Calculated properties

At the RPBE//r2SCAN+rVV10 level, the reaction O-H* + O-Si(OEt)3* → (O)2Si(OEt)2* + EtOH (later ligand exchange; following O-H* + Si(OEt)4 → O-Si(OEt)3* + EtOH; the grafted Si is bonded to one O of the surface) on α-Al2O3(0001), hydroxylated, 15.3 bridging OH groups/nm² (in-plane supercell area 1.37 nm²) (remark: r2SCAN+rVV10 missed its lab check on barriers) shows an activation barrier of 1.44 eV and a reverse barrier (from the adsorbed products) of 1.20 eV.
According to ωB97M-V//r2SCAN+rVV10, the reaction SiH4(g) → SiH3* + H* (dissociative adsorption; SiH3 goes to the As atom and H to the Ga atom) at two bonded surface atoms (bare Ga and bare As) on clean GaAs(111)A-2×2 (1.66 nm² cell) (remark: r2SCAN+rVV10 missed its lab check on barriers; a higher saddle may lie on the way) has an activation barrier (from the adsorbed state) of 1.12 eV, a transition-state energy (relative to the separated reactants) of 0.85 eV, a reverse barrier of 0.83 eV and an overall barrier (largest rise from any state to a later one) of 1.12 eV.
At the rev-vdW-DF2//r2SCAN+rVV10 level, the reaction H2O(g) + H* → OH* + H2(g) (exchange with a surface group; the molecule's H atom bonds to the surface group's H atom, and the rest of the molecule stays on the surface) at a surface Ga atom on otherwise clean GaN(11-20) (1.14 nm² cell) (remark: not checked against measurements; the barrier may be largely the molecule's release from another site) shows an activation barrier (from the adsorbed state) of 1.76 eV, a transition-state energy (relative to the separated reactants) of 0.14 eV and a reverse barrier (from the adsorbed products) of 0.80 eV.
At the HSE06-D3(BJ)//r2SCAN+rVV10 level, the reaction O-H* + TaCl5 → O-TaCl4* + HCl on amorphous SiO2 with 4.1 OH per nm² (1.45 nm² cell) (remark: r2SCAN+rVV10 missed its lab check on barriers; a lower path may exist; one patch of a glass that a learned potential made; the saddle may be that of another motion; the slab has a lower form) shows an activation barrier (from the adsorbed state) of 0.78 eV and a transition-state energy (relative to the separated reactants) of -0.45 eV.